Calculated properties

| Compound | Space group | System | Functional | Remark | Result |
|---|---|---|---|---|---|
| underdense amorphous InGaZnO4 of density 4.75 g/cm³ | - | Zn atom (neighbours O at 1.90, 1.94, 1.95 and 2.25 Å; nearest metal Ga at 3.06 Å; 2.4 Å from the defect) at interstitial H (charge +1; as a hydroxyl; nearest metals Zn at 2.4 Å, Zn at 2.4 Å, Ga at 2.7 Å, In at 2.9 Å and Zn at 3.4 Å) | LAK ΔSCF on r2SCAN geometries | not checked against measurements; a learned potential made the glass; without the cell's charged background, about 0.2 eV higher per unit of positive charge | Zn 2p chemical shift in binding energy, referenced to the average of all Zn sites in the defect-free film 0.21 eV |
| clean (110) facet of Mo | - | Mo(CO)6 adsorbed on a full inhibitor layer of 1,2,4-triazole (bound by triazole → C2H3N3*; 2.6 per nm²), surface cell area 1.54 nm² | transition-state theory on optB88-vdW//r2SCAN+rVV10 | not checked against measurements; with estimated vibrations | activation energy for molecular desorption from the Arrhenius equation at 250 °C 0.57 eV; log10(k_des/s⁻¹) for molecular desorption at 150 °C 9.6; log10(k_des/s⁻¹) for molecular desorption at 250 °C 10.9; log10(k_des/s⁻¹) for molecular desorption at 350 °C 11.8 |
| clean TiN (100) facet | - | reaction PhCOOH → C7H5O2* + H* (by O-H scission, with the H going to the surface's N; PhCOOH = benzoic acid), 1.16 nm² slab cell, gas phase at 10 Pa | transition-state theory on optB88-vdW//r2SCAN+rVV10 | r2SCAN+rVV10 missed its lab check on sticking probabilities; a structure isn't fully relaxed; the path was followed in a higher electronic state; the product can fall back, so it assumes a further step that takes 1 s | log10(net TOF / s⁻¹) at 150 °C, without competing reactions 4.1; log10(net TOF / s⁻¹) at 250 °C, without competing reactions 3.5; log10(net TOF / s⁻¹) at 350 °C, without competing reactions 1.7; log10(net TOF / s⁻¹) at 450 °C, without competing reactions -0.5 |
| beta-Si3N4 | P63/m | Zn on Si's site, net spin 2 μB at charge 0 and 1 μB at charge -1 | DFT-r2SCAN | from an extrapolated curve; such barriers missed their lab check, and real ones can be far lower | height of the crossing point above the initial-state minimum in the configuration coordinate diagram, hole capture at q = -1 0.00 eV; activation barrier for capture of a hole at charge -1, Marcus model 0.00 eV |
| Cl-terminated Si0.5Ge0.5(100)-(2×1) surface with one Cl per dimer atom | - | etch step (*Ge)(*GeCl)(*Si)SiCl + Cl2(g) → (*GeCl)(*Si)SiCl2 + *GeCl (Cl2 breaking the Si-Ge back bond), 1.22 nm² supercell | r2SCAN+rVV10 | one random arrangement of the alloy | ZPE contribution to the adsorption energy of the unreacted adsorbed state 0.01 eV; ZPE(product) − ZPE(separated reactants) 0.04 eV |
| the reaction CH3CH2CH3* → CH3CH2CH2* + H* on Si-terminated tetragonal WSi2(112) | - | - | harmonic transition-state theory on RPBE//rev-vdW-DF2 | the reactant is unbound in this method, so this means little | log10(k1/s⁻¹), forward step, T = 200 °C -4.3; log10(k1/s⁻¹), forward step, T = 300 °C -1.6; log10(k1/s⁻¹), forward step, T = 400 °C 0.4 |
| gas-phase dissociative ionization e⁻ + MoOCl(NMe2) → MoCl(NMe2) + O⁺ + 2 e⁻ | - | - | PBE0-D3(BJ)//ωB97X-D3(BJ) | not checked against measurements; a ground state's spin is unsure | thermochemical threshold at 0 K 20.14 eV |
| disordered RuO2 layer on Ru(0001), with 3.8 OH per nm² (a model of ruthenium's native oxide) | - | reaction O-H* + Ru(tmm)(CO)3 → O-Ru(CO)3(tmm·H)* (Ru(tmm)(CO)3 = tricarbonyl(trimethylenemethane)ruthenium), 1.57 nm² cell | RPBE//r2SCAN+rVV10 | r2SCAN+rVV10 missed its lab check on barriers; a lower path may exist; its electronic state is in doubt; one patch of a glass that a learned potential made | apparent activation energy relative to the separated reactants 1.57 eV |
| (001) surface of SnF4 | - | ligand transfer F* + SiHCl(CH3)2 → Cl* + SiHF(CH3)2, which hands Cl to a top Sn atom (originally bonded to 6 F), 1.65 nm² supercell | r2SCAN+rVV10 | this method missed its lab check on barriers; a higher saddle may lie on the way | reaction barrier with respect to the adsorbed reactant 0.71 eV; ETS relative to the separated reactants 0.27 eV; Ea,rev (from the adsorbed products) 1.50 eV |
| gaseous Sn(SH)3 | - | name: tris(sulfanyl)tin | ωB97M-V//ωB97X-D3(BJ) | - | positive-ion energy change on relaxing from the neutral's geometry -0.94 eV; ΔE for anion relaxation from the neutral equilibrium structure -0.74 eV |
| Σ43 (335)[1-10] symmetric tilt grain boundary in fcc Rh | - | - | RPBE | not checked against measurements; a lower structure may exist; may depend on the cell's size | work of separation per unit area 3.04 J m⁻² |
| AlN(10-10) terminated by Al–NH2 and N–H groups (one per surface Al and N, respectively) | - | reaction N-AlMe2* + N → N-AlMe(CH2)* + NH (hydrogen abstraction by a radical; following N-H* + AlMe3 → N-AlMe2* + CH4; the grafted Al is bonded to one N and one NH2 of the surface), cell area 0.93 nm² | transition-state theory on rev-vdW-DF2//r2SCAN+rVV10 | not checked against measurements | log10 of the gas-surface reaction rate per available site (s⁻¹) at a reactant partial pressure of 1 Torr and 100 °C 0.4; log10 of the gas-surface reaction rate per available site (s⁻¹) at a reactant partial pressure of 1 Torr and 200 °C 1.4; log10 of the gas-surface reaction rate per available site (s⁻¹) at a reactant partial pressure of 1 Torr and 300 °C 2.0; log10 of the gas-surface reaction rate per available site (s⁻¹) at a reactant partial pressure of 1 Torr and 400 °C 2.5; log_10 k(100 °C) for barrier crossing by the adsorbed reactant (k in s⁻¹) 6.3 |